Simulation summary

rev-vdW-DF2 predicts that N diffusion into the Si-terminated ZrSi2(021) surface (c shortest, b longest, most weakly held atom of an adsorbed N layer, 4.9 atoms per nm² (3 per cell), remainder left on the surface, surface minimum to subsurface minimum (≤ 2.58 Å), both lowest-energy sites) (remark: not checked against measurements; the highest saddle may be that of a move along the surface) has a zero-point vibrational energy (ZPVE) correction to the barrier height of -0.03 eV.